a single Zr adatom on a MoSe2 monolayer was studied in r²SCAN+rVV10, where its distance to the nearest Se atom (at the easiest hop's saddle) equals 2.68 Å, its height above the clean surface's outermost atom (at the easiest hop's saddle) equals 2.09 Å, its Bader charge (at the easiest hop's saddle) equals 0.76 e and its magnitude of its Hirshfeld spin moment (at the easiest hop's saddle) equals 2.66 μB.